Calculated properties

AlWMo2 (P2/m), biaxially strained by -0.8% in the (100) plane; DFT (r2SCAN); mean density of states in a window of roughly ±0.2 eV centred on EF 0.640 states/eV per atom; ⟨vF⟩ 4.350 10⁵ m/s; strain energy 3.008 meV/atom; avg. in-plane stress (+ = tension) -3.623 GPa
CsCl-type LaZn (Pm-3m), -2% biaxial strain in the (111) plane; DFT-PBE; cell parameter a 3.726 Å; calculated density 6.562 g cm⁻³; mean nearest-neighbour (NN) spacing 3.204 Å; shortest bond length from Zn to its first coordination sphere 3.204 Å; longest center-to-vertex distance in the Zn coordination polyhedron 3.294 Å; (111) out-of-plane strain 1.123 %; vs lab value: unstrained LaZn (B2 (CsCl type), Pm-3m): a = 3.75 Å
orthorhombic CaCl2 (Pnnm), +2% biaxial strain in the (100) plane, other dimensions held; DFT-PBEsol; strain energy 4.929 meV/atom; avg. in-plane stress (+ = tension) 1.411 GPa
Ge3SiO8 (C2/m), -1.6% uniaxial strain along [001]; GLLB-SC; calculated smallest valence-to-conduction band gap at the same k-point 4.533 eV